DFT results

compound & symmetry & system & functional & remark & result \\
\hline
β-Si$_3$N$_4$ & #176 & C-on-Si substitution next to a Ge-on-Si substitution, charge -2, atom: C with 3 N at 1.48 to 1.51 Å and 1 Si at 1.94 Å, part of the defect & PBEsol ΔSCF on r2SCAN geometries & such values missed their lab check & core-level C 1s binding-energy shift (relative to C on Si's site at charge 0) -4.40 eV \\
AlMe2(OiPr) adsorbed on Ir(111), with a quarter layer of O in fcc hollows (2×2) & - & coverage 0.98 per nm², reacted: split into AlC4H10O (on Ir and O) and CH3 (on O), 1 Al-C bond opened & r2SCAN+rVV10 & not checked against measurements; counts from the monomer, though the vapour can be largely dimers; other products may be lower & reactive adsorption energy from the gas (negative if exothermic) -3.53 eV \\
CH$_3$C(O)OOH + GeH$_2$(OH)(GeH$_3$) reaction yielding CH$_3$COOH + GeH(OH)$_2$(GeH$_3$) in water & - & undissociated molecules at 1 mol/L in pure water, no explicit solvent & r2SCAN-D4/SMD//B3LYP-D4 & checked against only a few measurements & Gibbs energy of reaction at 25 °C -369.6 kJ/mol \\
InGaZnO$_4$ & #10 & W-on-In substitution, with its cations ordered, on the In site with 6 O neighbours at a mean 2.19 Å, net spin 0 μB at charge +3 and 1 μB at charge +2 & HSE06 & such energies were too low in their lab check & vertical photoionization energy (electron release from charge +2) 2.04 eV; vertical emission energy if radiative (hole capture at charge +2) 0.98 eV \\
adsorbed MoBr$_4$ on Si-terminated Mo$_3$Si(110) & - & - & RPBE//rev-vdW-DF2 & the same calculation in rev-vdW-DF2 missed its lab check & adsorption energy (negative if bound) -1.73 eV; formation energy (against Mo(s), HBr(g) and H2(g)) -2.77 eV \\
In-Ga-Zn oxide (amorphous, 1:1:2 metal atomic ratio) & - & In atom (bonded to 6 O; 2.44 Å from the defect) at an O vacancy (charge +2; the missing O was bonded to 2 In and 2 Zn; nearest metals Zn at 2.0 Å, In at 2.4 Å, In at 2.4 Å, Zn at 3.0 Å and Ga at 3.4 Å) & r2SCAN & not checked against measurements; a learned potential made the glass; includes a lasting rearrangement of the glass; without the cell's charged background, about 0.2 eV higher per unit of positive charge; with the core hole its sign may differ & initial-state In 1s binding-energy shift (relative to its element's mean in the defect-free film) 0.71 eV; initial-state In 1s binding-energy shift (relative to the same atom without the defect) 0.31 eV \\
GaAs & #216 & As knock-on, bonded to 4 Ga, 144-atom cell at 0 K, kicked about 3° off [-1-1-1], 3° from pointing at a bonded neighbour, on a line that passes 0.1 Å from the Ga atom 2.5 Å ahead, one trajectory after a recoil of 10.9 eV & r2SCAN molecular dynamics & - & time of the highest potential energy 218.8 fs; distance of the struck atom from its site (at the highest potential energy) 0.08 Å; closest As-As approach in the cell 3.12 Å; closest As-Ga approach in the cell 1.76 Å; closest Ga-Ga approach in the cell 2.53 Å \\
CoSi$_2$(110) slab with Co/Si termination and a SiH$_3$ adsorbate layer & - & 1.21 nm² cell & rev-vdW-DF2 & - & work function (6.6 per nm²) 4.75 eV; mean Bader charge per adsorbate (6.6 per nm²) -0.01 e; work function (7.4 per nm²) 4.73 eV; mean Bader charge per adsorbate (7.4 per nm²) -0.07 e; work function (8.2 per nm²) 4.75 eV; mean Bader charge per adsorbate (8.2 per nm²) -0.08 e \\
In-Ga-Zn oxide (amorphous, 4:2:3 metal atomic ratio) & - & O atom (bonded to 3 In; to 3 In and 1 Zn without the defect; 2.64 Å from the defect) at an O vacancy holding one H (charge +1; as H on metal; the missing O was bonded to 1 In, 1 Ga and 2 Zn; nearest metals Ga at 1.7 Å, Zn at 2.1 Å, In at 2.5 Å, Zn at 2.8 Å and Zn at 3.5 Å) & r2SCAN & not checked against measurements; a learned potential made the glass; without the cell's charged background, about 0.2 eV higher per unit of positive charge; with the core hole its sign may differ & initial-state O 1s binding-energy shift (relative to its element's mean in the defect-free film) 0.01 eV; initial-state O 1s binding-energy shift (relative to the same atom without the defect) -0.01 eV \\
ordered Si$_{0.5}$Ge$_{0.5}$ & #216 & Ge knock-on, bonded to 4 Si, 144-atom cell at 0 K, kicked along [1 0.08 0.09], 55° from pointing at a bonded neighbour, on a line that passes 1.4 Å from the Si atom 4.4 Å ahead, one trajectory after a recoil of 20.6 eV & r2SCAN molecular dynamics & - & kinetic energy of the struck atom (at 667.76 fs) 0.02 eV \\
In-Ga-Zn oxide (amorphous, 1:3:6 metal atomic ratio) & - & O atom (bonded to 1 In and 3 Zn; 3.39 Å from the defect) at interstitial H (charge +1; as a hydroxyl; nearest metals Zn at 2.5 Å, In at 2.5 Å, Zn at 2.8 Å, In at 2.8 Å and Zn at 2.8 Å) & HSE06 on r2SCAN geometries & such values missed their lab check; a learned potential made the glass & quadrupole coupling C_Q of ¹⁷O -2.42 MHz \\
MgCl$_2$ (bulk) & R-3m & etch reaction MgCl2(s) + 2 THF(g) → MgCl2(THF)2(g) & rev-vdW-DF2//r2SCAN+rVV10 & only r2SCAN+rVV10 has a lab check's verdict & overall reaction energy per atom removed 0.16 eV \\